Computed values

r2SCAN+rVV10 run on C12H6Br4O4S in C2/c finished: average Bader volume of C = 9.7 Å^3, average Bader volume of H = 4.9 Å^3, average Bader volume of O = 17.0 Å^3, average Bader volume of S = 6.9 Å^3, average Bader volume of Br = 35.2 Å^3
r2SCAN+rVV10 run on Cs2Mg2BiSb in P4mm finished: average Bader volume of Cs = 41.4 Å^3, average Bader volume of Mg = 8.4 Å^3, average Bader volume of Bi = 60.5 Å^3, average Bader volume of Sb = 59.3 Å^3
r2SCAN run on InRu5Nb4 in P4/mmm, tetragonal finished: average Bader volume of Nb = 13.1 Å^3, average Bader volume of Ru = 18.3 Å^3, average Bader volume of In = 15.9 Å^3
r2SCAN run on Zr6O in Pnma, orthorhombic finished: average Bader volume of Zr = 22.2 Å^3, average Bader volume of O = 10.3 Å^3
r2SCAN run on Ti4Tl2O9 in C2/m, monoclinic finished: average Bader volume of Tl = 28.2 Å^3, average Bader volume of Ti = 7.1 Å^3, average Bader volume of O = 13.9 Å^3
r2SCAN run on Ba3MgIr2O9 in P63/mmc finished: average Bader volume of Ba = 21.6 Å^3, average Bader volume of Mg = 4.6 Å^3, average Bader volume of Ir = 10.9 Å^3, average Bader volume of O = 12.5 Å^3
r2SCAN run on FeLaGeSi in P2_1/m, monoclinic finished: average Bader volume of La = 21.6 Å^3, average Bader volume of Fe = 14.1 Å^3, average Bader volume of Ge = 23.8 Å^3, average Bader volume of Si = 16.8 Å^3
r2SCAN+U run on BaMn(SO4)2 in C2/m finished: average Bader volume of Ba = 25.2 Å^3, average Bader volume of Mn = 10.0 Å^3, average Bader volume of S = 3.5 Å^3, average Bader volume of O = 16.1 Å^3
r2SCAN run on SnZn2Y in P4/mmm, tetragonal finished: average Bader volume of Y = 15.8 Å^3, average Bader volume of Zn = 19.4 Å^3, average Bader volume of Sn = 27.3 Å^3
r2SCAN run on Ag4CaAs2 in R-3m, rhombohedral finished: average Bader volume of Ca = 14.1 Å^3, average Bader volume of Ag = 18.6 Å^3, average Bader volume of As = 25.3 Å^3
r2SCAN run on AuLa2Ge3 in Imm2, orthorhombic finished: average Bader volume of La = 23.2 Å^3, average Bader volume of Au = 27.3 Å^3, average Bader volume of Ge = 23.3 Å^3
r2SCAN+U run on Mg7NiSi4O16 in P-1 finished: average Bader volume of Mg = 4.7 Å^3, average Bader volume of Ni = 9.1 Å^3, average Bader volume of Si = 2.8 Å^3, average Bader volume of O = 14.7 Å^3
r2SCAN+rVV10 run on NbU3Sb5 in P6_3/mcm, hexagonal finished: average Bader volume of U = 22.4 Å^3, average Bader volume of Nb = 16.9 Å^3, average Bader volume of Sb = 28.5 Å^3
r2SCAN run on ordered Mg0.2Zn0.8 in Cmcm, orthorhombic finished: average Bader volume of Mg = 6.1 Å^3, average Bader volume of Zn = 18.0 Å^3
r2SCAN run on GaFe2CrC in P4/mmm, tetragonal finished: average Bader volume of Cr = 10.3 Å^3, average Bader volume of Fe = 10.9 Å^3, average Bader volume of Ga = 15.1 Å^3, average Bader volume of C = 9.1 Å^3
r2SCAN run on Al2Ba3Ge2 in Immm, orthorhombic finished: average Bader volume of Ba = 31.5 Å^3, average Bader volume of Al = 21.9 Å^3, average Bader volume of Ge = 43.3 Å^3
r2SCAN run on stannite Cu2CdSnS4 in I-42m finished: average Bader volume of Cu = 14.2 Å^3, average Bader volume of Cd = 19.8 Å^3, average Bader volume of Sn = 19.0 Å^3, average Bader volume of S = 25.6 Å^3
r2SCAN+rVV10 run on AlZn2AgTe4 in I-42m, tetragonal finished: average Bader volume of Ag = 24.7 Å^3, average Bader volume of Zn = 17.0 Å^3, average Bader volume of Al = 8.4 Å^3, average Bader volume of Te = 41.6 Å^3
r2SCAN run on Y2Pd9Zn in P4/mmm finished: average Bader volume of Y = 13.1 Å^3, average Bader volume of Pd = 17.6 Å^3, average Bader volume of Zn = 11.5 Å^3
r2SCAN+rVV10 run on AlBa3P3 in Cmce, orthorhombic finished: average Bader volume of Ba = 29.2 Å^3, average Bader volume of Al = 6.5 Å^3, average Bader volume of P = 39.3 Å^3
r2SCAN+rVV10 run on Sn2Au3Sb2 in C2/m, monoclinic finished: average Bader volume of Au = 24.5 Å^3, average Bader volume of Sn = 22.9 Å^3, average Bader volume of Sb = 26.1 Å^3
r2SCAN run on In2AgBa in R3m, rhombohedral finished: average Bader volume of Ba = 32.4 Å^3, average Bader volume of Ag = 26.8 Å^3, average Bader volume of In = 32.8 Å^3
r2SCAN run on Ba6PdAu2 in P21/c finished: average Bader volume of Ba = 42.5 Å^3, average Bader volume of Pd = 42.2 Å^3, average Bader volume of Au = 51.8 Å^3
r2SCAN run on Ni4DyP2 in P4_2/mnm, tetragonal finished: average Bader volume of Dy = 14.1 Å^3, average Bader volume of Ni = 11.1 Å^3, average Bader volume of P = 15.1 Å^3